Simulation summary

RbK5F6 (C2/m) by r2SCAN meta-GGA → mixing energy relative to KF and RbF in the Fm-3m structure 4.216 meV/atom